Simulation summary

crystal & space group & system & functional & maximum distance from B to its first-shell neighbors [Å] & strain averaged over the two transverse directions [%] \\
\hline
orthorhombic Ta3B4 & Immm, orthorhombic & ε_[001] = -0.75%, uniaxial & DFT-r2SCAN & 1.843 & 0.173 \\